| crystal | space group | case | functional | remark | result |
|---|---|---|---|---|---|
| cubic lanthanum yttrium oxide La₃YO₆ | No. 206 | Mg_Y | r2SCAN with HSE06 band edges | further charges may be stable | no. of unpaired electrons for defect charge +1 0.00; no. of unpaired electrons for defect charge 0 1; no. of unpaired electrons for defect charge -1 0.00 |
| tetragonal DyBi₂O₄I | No. 123 | v_Bi | r2SCAN with HSE06 band edges | further charges may be stable | no. of unpaired electrons for defect charge +1 2; no. of unpaired electrons for defect charge -2 1; no. of unpaired electrons for defect charge -3 0.00 |
| Mg2Cd2TeSe3 | C2 | Mg vacancy | r2SCAN+rVV10 with HSE06 band edges | further charges may be stable | no. of unpaired electrons for defect charge +2 0.00; no. of unpaired electrons for defect charge -1 1; no. of unpaired electrons for defect charge -2 0.00 |
| orthorhombic rubidium lithium hafnium sulfide RbLiHfS₃ | No. 63 | Sᵢ | r2SCAN with HSE06 band edges | - | no. of unpaired electrons for defect charge +2 0.00; no. of unpaired electrons for defect charge +1 1; no. of unpaired electrons for defect charge 0 0.00; no. of unpaired electrons for defect charge -1 1; no. of unpaired electrons for defect charge -2 0.00 |
| tetragonal Sr₆Al₇O₁₆F | No. 122 | O_F | r2SCAN with HSE06 band edges | further charges may be stable | no. of unpaired electrons for defect charge 0 1; no. of unpaired electrons for defect charge -1 0.00 |
| tetragonal NaLi₃SiO₄ | No. 88 | Na_Li, site 16f at 0.03 0.09 0.56 | r2SCAN with HSE06 band edges | - | no. of unpaired electrons for defect charge +1 1; no. of unpaired electrons for defect charge 0 0.00 |
| triclinic gallium selenide GaSe₂ | No. 1 | v_Se, site 1a at 0.5 0.89 0.24 | r2SCAN+rVV10 with HSE06 band edges | From another starting structure this defect rearranged the whole cell, so a lower form exists, its energies are upper limits, and its levels may be wrong | no. of unpaired electrons for defect charge 0 0.00; no. of unpaired electrons for defect charge -1 1; no. of unpaired electrons for defect charge -2 0.00 |
| Ba3Nb2O2(PO4)4 | P-1 | C on O's site, site 2i at 0.05 0.19 0.22 | r2SCAN with HSE06 band edges | further charges may be stable | no. of unpaired electrons for defect charge +4 0.00; no. of unpaired electrons for defect charge +2 0.00; no. of unpaired electrons for defect charge +1 1; no. of unpaired electrons for defect charge -1 1; no. of unpaired electrons for defect charge -2 0.00 |
| K2MgH4 | I4/mmm | Mn on Mg's site | r2SCAN with HSE06 band edges | - | no. of unpaired electrons for defect charge +3 2; no. of unpaired electrons for defect charge 0 5; no. of unpaired electrons for defect charge -1 4 |
| tetragonal AgCuHgSiS₄ | No. 82 | v_Hg | r2SCAN with HSE06 band edges | further charges may be stable | no. of unpaired electrons for defect charge +2 0.00; no. of unpaired electrons for defect charge -1 1; no. of unpaired electrons for defect charge -2 0.00 |
| rhombohedral GaF₃ | - | Zn_Ga | r2SCAN with HSE06 band edges | further charges may be stable | no. of unpaired electrons for defect charge 0 1; no. of unpaired electrons for defect charge -1 0.00 |
| Sr2InTaO6 | C2/m | Ta on In's site | r2SCAN with HSE06 band edges | - | no. of unpaired electrons for defect charge +2 0.00; no. of unpaired electrons for defect charge +1 1; no. of unpaired electrons for defect charge 0 2; no. of unpaired electrons for defect charge -1 3; no. of unpaired electrons for defect charge -2 0.00 |